compound, symmetry, theory, remark, mixing energy relative to Al₂Cu and Al₂Ir in the I4/mcm structure [meV per atom]
Al8 Cu1 Ir3, #89, PET-OMAD-S (machine-learned potential), doubtful: the cell and its end members may not have kept one structure, 35.10